Formula & System & Functional & Remark & ⁷¹Ga quadrupolar coupling constant C_Q [MHz] \\
\hline
low-density a-InGaZnO$_4$ model with ρ = 5.24 g·cm⁻³ & Ga atom (bonded to 4 O; 3.87 Å from the defect) at an O vacancy holding two H (charge 0; as two H on metals; the missing O was bonded to 2 In and 2 Zn; nearest metals In at 1.9 Å, In at 2.2 Å, Zn at 2.3 Å, Zn at 2.3 Å and Ga at 3.4 Å) & HSE06 on r2SCAN geometries & such values missed their lab check; a learned potential made the glass & 19.0 \\